F₅K₃O₂U (I4₁/a) by r²SCAN => m_h* (ab plane) 13 m₀
Be₂Cl₈RbSc (R-3) by r2SCAN+rVV10 => m_h* (ab plane) 4.0 m₀